In-Zn-O in the amorphous phase (In:Zn at. ratio 1:2), Zn atom (bonded to 4 O at 1.91 to 2.16 Å), defect-free, quenched sample 1 by HSE06 on r²SCAN geometries (remark: such values missed their lab check; a learned potential made the glass) => C_Q (e²qQ/h) of ⁶⁷Zn -17.5 MHz
a 3-atom Al cluster on bare θ-TaN(0001), ending in Ta, lowest form found, unreacted with the surface by RPBE (remark: the same calculation in r2SCAN+rVV10 missed its lab check) => energy gain per atom on clustering of isolated adatoms (positive if clustering is favourable) 0.33 eV, energy cost of splitting off one atom as an isolated adatom 0.74 eV, E/atom above the bulk metal -0.63 eV, Eb = (E_slab + n E_atom − E_cluster/slab)/n 3.79 eV
hexagonal aluminum nitride (AlN) (P6₃mc), wurtzite structure, in shear on (10-11) along [-12-10], other stresses relaxed by r2SCAN => small-strain shear modulus 133 GPa
bare (001) surface of monoclinic ZrO₂, etch step *Zr + *OH + HF(g) → *Zr-F + H2O(g) (HF turning OH into H2O; once the site has reacted with 1 HF), 1.07 nm² cell by HSE06-D3(BJ)//r²SCAN+rVV10 (remark: not checked against measurements; the surface is metastable, as it has a lower form) => adsorption energy of the reactant in the initial state, negative when bound -0.75 eV, ΔE_rxn (separated reactants → separated products) 0.89 eV, best-site net reaction energy including product desorption, relative to the separated reactants -0.09 eV, energy of the adsorbed product state with respect to the separated reactants -0.83 eV
the gas-phase dissociative ionization e⁻ + BCl(NEt2) → BCl + NEt2⁺ (rearranged) + 2 e⁻ by CCSD(T)//ωB97X-D3(BJ) (remark: not checked against measurements) => reaction threshold energy from thermochemistry at 0 K 8.66 eV
orthorhombic Y₃WB₇ (Cmcm), r2SCAN structure, axes a < c < b by r²SCAN+SOC + Boltzmann transport with a constant mean free path (remark: the same calculation in r2SCAN missed its lab check) => ordinary Hall effect (OHE) coefficient in a weak a-axis magnetic field at 295 K (negative for electrons) -25.4 ×10⁻¹⁰ m³/C, low-field Hall coefficient R0 for H ∥ b at T = 295 K -59.9 ×10⁻¹⁰ m³/C, initial slope dρ_H/dB of the ordinary Hall resistivity at 295 K for B ∥ c (negative if electron-like) -6.83 ×10⁻¹⁰ m³/C, ordinary Hall effect (OHE) coefficient averaged over orientations at 295 K (weak field, negative for electrons) -30.7 ×10⁻¹⁰ m³/C
Al-terminated theta-CuAl₂(110) joined to Al₂-terminated theta-CuAl₂(110) through 3.3 × 10¹⁴ atoms cm⁻² of fluorine, listed from the bottom up, close-packed rows parallel by RPBE (remark: the same calculation in r2SCAN missed its lab check; an idealized interface) => work of separation at the weakest cut 1.18 J/m^2
H_O (one H on an O site) in amorphous In-Ga-Zn oxide with In:Ga:Zn = 1:1:4, mean over 3 sites with 1 Ga + 2 Zn around the site by HSE06 (remark: a learned potential made the glass; not checked against measurements) => energy change per H on filling the vacancy from H₂ gas (negative if energy is released), charge state 0 when empty and +1 when filled, EF = EC -0.26 eV, energy change per H on filling the vacancy from H₂ gas (negative if energy is released), charge state +2 when empty and +1 when filled, EF = EC -0.77 eV